DFT results

(010) RuCo₅Al₆ surface [Cmmm], 18.1 Å thick layer; r²SCAN; calculated electronic band gap: 0.00 eV
(110) Co₄Pt₅Ni surface [P4/mmm], 7.5 Å thick layer; r²SCAN; calculated electronic band gap: 0.00 eV